{"compound": "Li2BaPbO4", "space_group": "#12", "method": "DFT-r2SCAN", "volumetric mass density [g/cm³]": 6.32, "E_hull (compound itself excluded from the hull) [meV/atom]": 122, "atomization energy per atom [eV/atom]": 4.23}
{"compound": "Ba2Ir2CdIn3", "space_group": "Cm", "method": "DFT-r2SCAN", "volumetric mass density [g/cm³]": 8.86, "atomization energy per atom [eV/atom]": 3.76, "total DOS at the Fermi energy [per eV per atom]": 0.48}
{"compound": "BiAsO4", "space_group": "#141", "method": "DFT-PBE", "net magnetic moment μ [μB per atom]": 0.00}
{"compound": "Fe3O4", "space_group": "#74", "system": "transition: Curie", "measured": "Fe3O4 (magnetite, Fd-3m): Curie temperature = 585 °C (approximate)", "method": "r2SCAN+U linear response, Monte Carlo", "Curie point from linear-response theory [K]": 662}